Calculated properties

Compound  Symmetry  Case  Theory  Remark  Result
monoclinic hafnium oxide  -  pair made of barium on the hafnium site and tin on the hafnium site, charge -1, spin 1/2, about C1 symmetry, nucleus: Hf with 7 O at 2.02 to 2.32 Å, 2.11 Å from the atom with the most spin  r2SCAN on HSE06 geometries  -  net spin within the atom's Voronoi cell -0.001 electrons
C  Fd-3m  Ge on C's site next to a vacancy of C, charge -1, spin 1/2, about C2h symmetry, nucleus: C with 4 C at 1.52 to 1.55 Å, 2.44 Å from the atom with the most spin, mean of 4 alike  r2SCAN on HSE06 geometries  -  net spin within the atom's Voronoi cell 0.015 electrons
diamond cubic Si  Fd-3m  interstitial Cl, charge 0, spin 1/2, about C2 symmetry, nucleus: Si with 4 Si at 2.34 to 2.36 Å, 5.43 Å from the atom with the most spin, mean of 2 alike  r2SCAN on HSE06 geometries  the cell is far too small for this state; sensitive to the k-mesh  net spin within the atom's Voronoi cell 0.010 electrons
HfSiO4  I41/amd  vanadium (V, which isn't a vacancy) on Hf's site, charge -1, spin 1, about Cs symmetry, nucleus: Hf with 8 O at 2.10 to 2.29 Å, 3.52 Å from the atom with the most spin  HSE06  -  net spin within the atom's Voronoi cell 0.002 electrons; d-orbital spin population in the atom's PAW sphere 0.002 electrons
zinc-blende indium phosphide  -  gold on the indium site, charge +1, spin 3/2, about Td symmetry, nucleus: In with 4 P at 2.55 to 2.59 Å, 4.14 Å from the atom with the most spin, mean of 12 alike  r2SCAN on HSE06 geometries  the ground state is unsure  net spin within the atom's Voronoi cell 0.012 electrons
beta-silicon nitride  -  pair made of hafnium on the silicon site and phosphorus on the silicon site, charge 0, spin 1/2, about C1 symmetry, nucleus: Si with 4 N at 1.72 to 1.78 Å, 2.88 Å from the atom with the most spin  HSE06  this charge is never the stable one  net spin within the atom's Voronoi cell 0.146 electrons; atomic s spin population ρ<sub>s</sub> (PAW sphere) 0.002 electrons; p contribution to the site's PAW-sphere spin magnetisation 0.024 electrons; d-orbital spin population in the atom's PAW sphere 0.025 electrons
ordered Hf<sub>0.5</sub>Zr<sub>0.5</sub>O<sub>2</sub>  Pc  pair made of fluorine on the oxygen site and tungsten on the hafnium site, polar orthorhombic phase, Hf and Zr in alternate (001) planes, charge +1, spin 1, on the O site with 2 Hf and 1 Zr at a mean 2.11 Å, about C1 symmetry, nucleus: Hf with 7 O at 2.05 to 2.26 Å, 3.48 Å from the atom with the most spin  DD-PBE0 on HSE06 geometries  -  net spin within the atom's Voronoi cell 0.004 electrons
anatase (titanium dioxide)  -  nickel on the titanium site, charge +1, spin 1/2, about Cs symmetry, nucleus: Ti with 6 O at 1.87 to 2.39 Å, 2.39 Å from the atom with the most spin  r2SCAN on HSE06 geometries  a lower, rearranged state exists  net spin within the atom's Voronoi cell -0.008 electrons
monoclinic ZrO2  P21/c  Ge on Zr's site next to Nb on Zr's site, charge -2, spin 1/2, about C1 symmetry, nucleus: Nb with 7 O at 2.00 to 2.28 Å, part of the defect and with the most spin  HSE06  -  net spin within the atom's Voronoi cell 0.759 electrons; atomic s spin population ρ<sub>s</sub> (PAW sphere) 0.005 electrons; p contribution to the site's PAW-sphere spin magnetisation 0.007 electrons; d-orbital spin population in the atom's PAW sphere 0.742 electrons
cubic Y2O3  Ia-3  Hf on Y's site, charge 0, spin 1/2, on the Y site with 6 O at a mean 2.28 Å, about C1 symmetry, nucleus: Y with 6 O at 2.24 to 2.38 Å, 3.81 Å from the atom with the most spin  r2SCAN on HSE06 geometries  -  net spin within the atom's Voronoi cell 0.127 electrons
wurtzite AlN  P63mc  Zr on Al's site next to a vacancy of Al, charge +1, spin 3/2, about Cs symmetry, nucleus: Al with 4 N at 1.87 to 1.88 Å, 1.87 Å from the atom with the most spin, mean of 2 alike  PBEsol on HSE06 geometries  the ground state is unsure  net spin within the atom's Voronoi cell 0.002 electrons
zinc-blende GaAs  F-43m  Sn on Ga's site next to a vacancy of As, charge +1, spin 1/2, about Cs symmetry, nucleus: Ga with 3 As at 2.48 to 2.50 Å, with the most spin  DD-PBE0 on HSE06 geometries  this charge is never the stable one  net spin within the atom's Voronoi cell 0.346 electrons
4H-SiC  P63mc  F on C's site next to Mg on Si's site, 4H polytype, charge 0, spin 1/2, on the hexagonal site of C and the quasi-cubic site of Si, about C1 symmetry, nucleus: F with 2 Si at 1.80 to 2.03 Å and 1 Mg at 2.06 Å, part of the defect, 2.62 Å from the atom with the most spin  PBEsol on HSE06 geometries  this charge is never the stable one  net spin within the atom's Voronoi cell 0.104 electrons
wurtzite GaN  P63mc  Mn on Ga's site next to interstitial F, charge +2, spin 1/2, about Cs symmetry, nucleus: F with 2 Ga at 1.91 Å and 1 N at 2.04 Å, part of the defect, 3.1 Å from the atom with the most spin  r2SCAN on HSE06 geometries  may be spin-contaminated  net spin within the atom's Voronoi cell -0.040 electrons
diamond-cubic germanium  -  pair made of a lattice vacancy and the hydrogen interstitial, at the measured lattice, charge 0, spin 1/2, about Cs symmetry, nucleus: Ge with 4 Ge at 2.44 to 2.49 Å, 5.89 Å from the atom with the most spin, mean of 2 alike  r2SCAN on HSE06 geometries  probably depends on the cell's size; sensitive to the k-mesh  net spin within the atom's Voronoi cell 0.034 electrons
alpha-alumina  R-3c  pair made of lanthanum on the aluminum site and zirconium on the aluminum site, charge 0, spin 1/2, about C3 symmetry, nucleus: La with 9 O at 2.15 to 2.95 Å, part of the defect, 3.04 Å from the atom with the most spin  DD-PBE0 on HSE06 geometries  -  net spin within the atom's Voronoi cell 0.079 electrons
hexagonal lanthanum oxide  -  pair made of silicon on the lanthanum site and the oxygen vacancy, charge 0, spin 1/2, on the O site with 4 La at a mean 2.39 Å, about Cs symmetry, nucleus: La with 6 O at 2.38 to 2.76 Å, with the most spin, mean of 2 alike  r2SCAN on HSE06 geometries  this charge is never the stable one  net spin within the atom's Voronoi cell 0.187 electrons